Simulation summary

We ran LDA on CaCuAsN (P4/nmm) and found that its E_form is -0.67 eV per atom.
When LiMgAs (F-43m) is calculated with RPA@r²SCAN, the E_form is -0.89 eV per atom.
When Ti6SiAs (Pm-3) is calculated with HSE06, the E_form is -0.48 eV per atom.
When yttrium lutetium aluminum oxide (Y3Lu3Al2O2) (Fmmm) is calculated with OFR2, the E_form is -1.40 eV per atom.
We ran HSE06 on magnesium manganese mercury telluride (MgMn2Hg2Te5) (Imm2) (remark: not the ground state) and found that its E_form is -0.60 eV per atom.
We ran HSE06 on inverse spinel Mg2SnO4 (Imma) (remark: doubtful: it includes the strain energy of another functional's geometry) and found that its E_form is -2.38 eV per atom.
We ran PBEsol on scandium copper tin sulfide (ScCuSnS3) (Cmc2_1) and found that its E_form is -1.06 eV per atom.
When CaCuAl intermetallic (P-62m) is calculated with PBEsol, the E_form is -0.24 eV per atom.